Calculated properties

Within HSE06 ΔSCF on r²SCAN+rVV10 geometries, a Cl atom (bonded to Sn; accepting an H bond from O; one of 3 alike) of intact adsorbed SnCl4 on a-HfO2 with OH coverage of 6.7 nm⁻² (adsorbate coverage of 0.84 per nm²) (remark: its lab check passed, but had no case like this; one small patch, and a learned potential made the glass) is found to have a core-level Cl 2p3/2 binding energy (from the vacuum level of the adsorbate-free surface, calibrated to one measured line) of 203.18 eV.